Computed values

HSE06 hybrid DFT predicts that tetragonal (P42/nmc) Hf0.5Zr0.5O2 with Al on 6.25% of the cation sites, Sc on 6.25% of the cation sites and compensating vacancies on 3.12% of the O sites (stress-free, one quasi-random Hf14Zr14Al2Sc2O62 cell) (remark: not checked against measurements; the tetragonal cell is distorted, and is tetragonal only on average) has a short lattice constant of the pseudocubic cell of 5.062 Å, a middle pseudocubic lattice parameter of 5.083 Å and a longest pseudocubic lattice parameter of 5.161 Å.
DFT (PBEsol) gives O-deficient t-ZrO₂ (P42/nmc) with 1.56% of O sites vacant and uncompensated (Zr₃₂O₆₃ supercell in its lowest-energy orientation, clamped to the 0% biaxially strained (111) plane of the polar phase) (remark: not checked against measurements) a short lattice constant of the pseudocubic cell of 5.067 Å, a middle pseudocubic lattice parameter of 5.068 Å and a longest pseudocubic lattice parameter of 5.186 Å.
DFT (PBEsol) gives Ge-doped non-polar orthorhombic Hf₀.₅Zr₀.₅O₂ (Pbcn), Ge on 3.12% of cation sites, 1.56% of O sites vacant and uncompensated (fully relaxed Zr₁₆Hf₁₅GeO₆₃ supercell, one special quasi-random structure) (remark: not checked against measurements) a short lattice constant of the pseudocubic cell of 4.953 Å, a middle pseudocubic lattice parameter of 5.199 Å and a longest pseudocubic lattice parameter of 5.673 Å.
r2SCAN meta-GGA gives the P21/c monoclinic phase of Hf₀.₅Zr₀.₅O₂ with Er dopants at 6.25% of cation sites and charge-neutralizing O vacancies at 1.56% of sites (on a (001) polar-phase template at +2% epitaxial strain, in its own energetically favored orientation, one Hf₁₅Zr₁₅Er₂O₆₃ quasirandom configuration) (remark: not checked against measurements) a short lattice constant of the pseudocubic cell of 5.167 Å, a middle pseudocubic lattice parameter of 5.173 Å and a longest pseudocubic lattice parameter of 5.382 Å.
DFT-LDA predicts that yttrium-doped Hf₀.₅Zr₀.₅O₂ in the polar Pca2_1 phase, Y on 6.25% of cation sites with compensating V_O on 1.56% of O sites (on a (001) polar-phase template at -3% epitaxial strain, in its own energetically favored orientation, one Hf₁₅Zr₁₅Y₂O₆₃ quasirandom configuration) (remark: not checked against measurements) has a short lattice constant of the pseudocubic cell of 4.862 Å, a middle pseudocubic lattice parameter of 5.051 Å and a longest pseudocubic lattice parameter of 5.272 Å.
HSE06 hybrid DFT gives Te-doped m-Hf₀.₅Zr₀.₅O₂ (P21/c), 6.25 cat% Te (fully relaxed Hf₁₅Zr₁₅Te₂O₆₄ supercell, one special quasi-random structure) (remark: not checked against measurements) a short lattice constant of the pseudocubic cell of 5.159 Å, a middle pseudocubic lattice parameter of 5.192 Å and a longest pseudocubic lattice parameter of 5.340 Å.
DFT (PBEsol) gives silicon-doped HfO₂, antipolar orthorhombic phase (Pbca), dopant concentration 6.25% of cation sites (on a (001) polar-phase template at -1% epitaxial strain, in its own energetically favored orientation, one Hf₃₀Si₂O₆₄ quasirandom configuration) (remark: not checked against measurements) a short lattice constant of the pseudocubic cell of 4.938 Å, a middle pseudocubic lattice parameter of 5.043 Å and a longest pseudocubic lattice parameter of 5.212 Å.
r2SCAN meta-GGA predicts that Pbca HfO₂ with 3.12% Si cation-site substitution and 1.56% uncompensated O-site vacancies (fully relaxed Hf₃₁SiO₆₃ supercell, one special quasi-random structure) (remark: not checked against measurements) has a short lattice constant of the pseudocubic cell of 5.001 Å, a middle pseudocubic lattice parameter of 5.073 Å and a longest pseudocubic lattice parameter of 5.236 Å.
HSE06 hybrid DFT predicts that monoclinic (P21/c) HfO2 with Lu on 6.25% of the cation sites and compensating vacancies on 1.56% of the O sites (stress-free, one quasi-random Hf30Lu2O63 cell) (remark: not checked against measurements) has a short lattice constant of the pseudocubic cell of 5.143 Å, a middle pseudocubic lattice parameter of 5.187 Å and a longest pseudocubic lattice parameter of 5.311 Å.
DFT (PBEsol) gives the P21/c monoclinic phase of ZrO₂ with Dy dopants at 6.25% of cation sites and charge-neutralizing O vacancies at 1.56% of sites (fully relaxed Zr₃₀Dy₂O₆₃ supercell, one special quasi-random structure) (remark: not checked against measurements) a short lattice constant of the pseudocubic cell of 5.164 Å, a middle pseudocubic lattice parameter of 5.215 Å and a longest pseudocubic lattice parameter of 5.322 Å.
r2SCAN meta-GGA gives the antipolar Pbca polymorph of ZrO₂ co-substituted with gallium (6.25% of metal sites) and scandium (6.25% of metal sites) and compensated by oxygen vacancies (3.12% of oxygen sites) (fully relaxed Zr₂₈Ga₂Sc₂O₆₂ supercell, one special quasi-random structure) (remark: not checked against measurements) a short lattice constant of the pseudocubic cell of 5.052 Å, a middle pseudocubic lattice parameter of 5.088 Å and a longest pseudocubic lattice parameter of 5.224 Å.
r2SCAN+rVV10 predicts that charge-compensated Mg-doped tetragonal ZrO₂ (P42/nmc) with Mg on 3.12% of cation sites and vacancies on 1.56% of O sites (on a (001) polar-phase template at -2% epitaxial strain, in its own energetically favored orientation, one Zr₃₁MgO₆₃ quasirandom configuration) (remark: not checked against measurements) has a short lattice constant of the pseudocubic cell of 4.957 Å, a middle pseudocubic lattice parameter of 5.116 Å and a longest pseudocubic lattice parameter of 5.156 Å.
HSE06 hybrid DFT gives tetragonal (P42/nmc) HfO2 with Al on 6.25% of the cation sites, compensating vacancies on 1.56% of the O sites and uncompensated vacancies on 1.56% of the O sites (stress-free, one quasi-random Hf30Al2O62 cell) (remark: not checked against measurements; the tetragonal cell is distorted, and is tetragonal only on average) a short lattice constant of the pseudocubic cell of 5.056 Å, a middle pseudocubic lattice parameter of 5.056 Å and a longest pseudocubic lattice parameter of 5.172 Å.
r2SCAN+rVV10 predicts that orthorhombic antipolar HfO₂ (space group No. 61, Pbca) containing lanthanum on 18.8% of its cation sites and charge-balancing oxygen vacancies on 4.69% of its O sites (fully relaxed Hf₂₆La₆O₆₁ supercell, one special quasi-random structure) (remark: not checked against measurements; the antipolar phase is strongly distorted) has a short lattice constant of the pseudocubic cell of 5.118 Å, a middle pseudocubic lattice parameter of 5.160 Å and a longest pseudocubic lattice parameter of 5.294 Å.
DFT-LDA predicts that antipolar orthorhombic (Pbca) Hf₀.₅Zr₀.₅O₂ co-doped with 12.5 cat.% Lu and 12.5 cat.% Ta (fully relaxed Hf₁₂Zr₁₂Lu₄Ta₄O₆₄ supercell, one special quasi-random structure) (remark: not checked against measurements) has a short lattice constant of the pseudocubic cell of 4.968 Å, a middle pseudocubic lattice parameter of 5.022 Å and a longest pseudocubic lattice parameter of 5.190 Å.
DFT-LDA gives tetragonal (P42/nmc) HfO2 with Be on 3.12% of the cation sites and compensating vacancies on 1.56% of the O sites (clamped to the polar phase's (111) plane at 0% biaxial strain, in its own lowest orientation, one quasi-random Hf31BeO63 cell) (remark: not checked against measurements; the tetragonal cell is distorted, and is tetragonal only on average) a short lattice constant of the pseudocubic cell of 5.003 Å, a middle pseudocubic lattice parameter of 5.021 Å and a longest pseudocubic lattice parameter of 5.107 Å.